Calculated properties

PBEsol run on lithium tantalum niobium oxide (Li3Ta2NbO9) (Cmmm) finished: formation energy per atom = -2.6 eV/atom
r2SCAN run on CaTe3 (Aea2) finished: formation energy per atom = -0.8 eV/atom
revTPSS run on Mg2Cd2ZnS5 (Imm2) (remark: doubtful: it includes the strain energy of another functional's geometry) finished: formation energy per atom = -1.0 eV/atom
PET-OMat-S (machine-learned potential) run on Pt-Ga-Sn compound Pt10GaSn (P-1) finished: formation energy per atom = -0.2 eV/atom